Calculated properties

crystal, symmetry, system, functional, remark, ω_max(Γ) [1/cm]
tetragonal ordered AlAs0.5Sb0.5, P-4m2, +2.4% biaxial strain parallel to (001), HSE06, without LO-TO splitting, 352